Simulation summary

HgCl2 (P3m1), on the lattice of HgBr2 / r2SCAN+rVV10 / mean distance to the nearest neighbour: 2.718 Å / mean distance from the Cl site to its 3 nearest neighbours: 2.719 Å
Au2POF5 (Imm2), on the lattice of Ag2POF5 / GGA-PBEsol / mean distance to the nearest neighbour: 1.740 Å
Al2InP3 (I-4m2), on the lattice of InAl2As3 / r²SCAN / mean distance to the nearest neighbour: 2.493 Å / mean distance from the P site to its 4 nearest neighbours: 2.520 Å
Li3AgCl4 (R3m), +2% biaxial strain in the (0001) plane, other dimensions held / r²SCAN / mean distance to the nearest neighbour: 2.407 Å / shortest distance from Li to its first shell of neighbours: 2.377 Å / longest distance from Li to its first shell of neighbours: 2.431 Å